ωB97M-V//ωB97X-D3(BJ) run on gas-phase dissociation GeH2(tBu) → GeH(tBu) + H (remark: not checked against measurements) finished: BDE at 0 K = 2.36 eV
B2GP-PLYP-D3(BJ)//ωB97X-D3(BJ) run on gas-phase dissociation GeF4(NMe3) → GeF4 + NMe3 (remark: not checked against measurements) finished: BDE at 0 K = 1.01 eV
r2SCAN-D4//ωB97X-D3(BJ) run on vapor-phase elimination of atomic Br from CBrI to give CI (remark: not checked against measurements) finished: BDE at 0 K = 2.80 eV
PBE0-D3(BJ)//ωB97X-D3(BJ) run on gas-phase dissociation ScCl2(SMe) → ScCl(SMe) + Cl (remark: not checked against measurements) finished: BDE at 0 K = 5.29 eV
PBE0-D3(BJ)//ωB97X-D3(BJ) run on gas-phase dissociation InMe2(dmae) → InMe(dmae) + CH3, dmae: 2-dimethylaminoethoxo (remark: not checked against measurements) finished: BDE at 0 K = 2.66 eV
ωB97M-V//ωB97X-D3(BJ) run on the gas-phase dissociation CH3CF3 → CF3CH2 + H, parent molecule: 1,1,1-trifluoroethane (remark: not checked against measurements) finished: BDE at 0 K = 4.49 eV
r2SCAN-D4//ωB97X-D3(BJ) run on the gas-phase dissociation CF3CH2OCF2CHF2 → CF3CH2OCF2 + CHF2, parent molecule: 1,1,2,2-tetrafluoroethyl 2,2,2-trifluoroethyl ether (remark: not checked against measurements) finished: BDE at 0 K = 3.67 eV
B2GP-PLYP-D3(BJ)//ωB97X-D3(BJ) run on the gas-phase dissociation TiFCl2 → TiFCl + Cl (remark: not checked against measurements) finished: BDE at 0 K = 4.66 eV
B2GP-PLYP-D3(BJ)//ωB97X-D3(BJ) run on the gas-phase dissociation CH3CHF2 → CH3CHF + F, parent molecule: 1,1-difluoroethane (remark: not checked against measurements) finished: BDE at 0 K = 5.07 eV
PBE0-D3(BJ)//ωB97X-D3(BJ) run on gas-phase dissociation InMe2(acac) → InMe(acac) + CH3, acac: acetylacetonato (remark: not checked against measurements) finished: BDE at 0 K = 2.72 eV
CCSD(T)//ωB97X-D3(BJ) run on vapor-phase elimination of atomic Cl from TaH₂Cl₃ to give TaH₂Cl₂ (remark: not checked against measurements) finished: BDE at 0 K = 4.14 eV
PBE0-D3(BJ)//ωB97X-D3(BJ) run on the gas-phase dissociation TeCl(NH2) → Te(NH2) + Cl (remark: not checked against measurements) finished: BDE at 0 K = 2.79 eV